Calculated properties

| compound | space group | case | functional | result |
|---|---|---|---|---|
| Ba2CuF6 | Cmce | (110) surface, ending in F over Ba | r²SCAN | displacement of surface fluorine atoms away from the middle of the slab -0.32 angstrom |
| Tl2SnAs2S6 | P-3 | (0001) surface, ending in Tl over 3 S | r2SCAN+rVV10 | displacement of surface thallium atoms away from the middle of the slab -0.10 angstrom |
| Cd(H2PO3)2·H2O | P-1 | (010) surface, ending in H over O | r2SCAN+rVV10 | displacement of surface hydrogen atoms away from the middle of the slab 0.04 angstrom |
| monoclinic strontium gallate (SrGa₂O₄) | #14 | (100) surface plane, O-terminated, with O and Ga beneath | r²SCAN | displacement of surface oxygen atoms away from the middle of the slab -0.29 angstrom |